Calculated properties

Crystal & Space group & System & Theory & Remark & Result \\
\hline
orthorhombic PbZrO$_{3}$ (lead zirconate) & Imma & - & HISS & - & computed largest gap near E$_{F}$ 3.652 eV; computed E$_{gap}$ (HOMO-LUMO) 3.652 eV \\
CaRu2GeAs & I4mm & (100) surface, 6.3 Å film & PBEsol & - & electronic density of states near the Fermi level (within about 0.2 eV) 0.796 states/eV per atom \\
Nb3Cr5N4 & P4mm & V substituting for Cr (site 2 of 5), 1 in 20 & PBEsol+DMFT & - & largest long-lived d-shell local moment in the paramagnetic state 2.492 Bohr magnetons; largest instantaneous d-shell moment m$_{inst}$ 2.947 Bohr magnetons \\
monoclinic Sr$_{2}$PdAg(010) surface & P2$_{1}$/m & film thickness 9.2 Å & r2SCAN+SOC & doubtful: it includes the strain energy of another functional's geometry & surface energy 0.68 J/m2 \\
monoclinic Fe$_{2}$P$_{2}$O$_{7}$ (ferrous pyrophosphate) & P2$_{1}$/c & - & r2SCAN+rVV10 & - & computed band gap E$_{g}$ 1.05 eV \\
YNi2B2C & I4/mmm & neutral C vacancy, 30-atom cell & r2SCAN & - & electronic density of states near the Fermi level (within about 0.4 eV) 0.409 states/eV per atom \\
cubic Zr$_{4}$Co$_{7}$Ge$_{6}$ & Im-3m & neutral germanium vacancy defect (Vac$_{Ge}$), 34 atoms per supercell, pure elements as reference & PBEsol & - & defect formation enthalpy ΔH$_{f}$ 3.18 eV \\
Zn4STe3 & P1 & neutral S vacancy, 32-atom cell & HSE06 & - & computed largest gap near E$_{F}$ 2.202 eV; computed E$_{gap}$ (HOMO-LUMO) 2.202 eV \\
SrMg4La & F-43m & neutral Mg interstitial, 24-atom cell, from the pure elements & HSE06 & doubtful: it includes the strain energy of another functional's geometry & defect formation enthalpy ΔH$_{f}$ 1.98 eV \\
tetragonal ordered Ga$_{0.125}$Al$_{0.875}$P & P-42m & neutral aluminum vacancy defect (Vac$_{Al}$) (site 3 of 4), periodic cell with 64 atoms & PBEsol & - & total spin magnetic moment of the cell 2.985 Bohr magnetons; largest on-site spin moment 0.311 Bohr magnetons \\
monoclinic PtV$_{2}$Te$_{6}$ & C2/m & freestanding sheet, 2-layer slab & r2SCAN+D3(BJ) & - & cleavage energy 0.50 J/m2 \\
monoclinic MnSbTe & P2$_{1}$/c & - & WC & - & electronic density of states near the Fermi level (within about 0.4 eV) 0.648 states/eV per atom; DOS spin polarization near E$_{F}$ -57.64 %; largest on-site spin moment 1.630 Bohr magnetons \\
tetragonal LaRhSn$_{5}$ & P4/mmm & gallium substitutional on tin (Ga$_{Sn}$) (11-fold site), substitution level 1/20 & r2SCAN+rVV10 & doubtful: the cells may differ in a second way, such as a distortion that only some of them made, so their differences needn't come from the stated change & electronic density of states near the Fermi level (within about 0.4 eV) 0.357 states/eV per atom \\
Rh2AgZn3 & P4/mmm & - & r2SCAN & - & a 3.062 Å; c lattice constant 8.959 Å \\
ScAg2Zn & Cmcm & (001) surface, 6.9 Å film & PBEsol & - & WF 4.12 eV \\
trigonal ScNb$_{2}$B$_{6}$ & P-31m & neutral scandium vacancy defect (Vac$_{Sc}$), periodic cell with 54 atoms & r2SCAN & - & avg. 1NN radial relaxation around the defect (+ outward, − inward) -0.046 Å; largest host-atom relaxation distance 0.049 Å \\